molybdenum diselenide (MoSe2) (C2/m, #12) by r2SCAN+rVV10 -> average nearest-neighbor distance at the 3-coordinate Se site 2.562 Å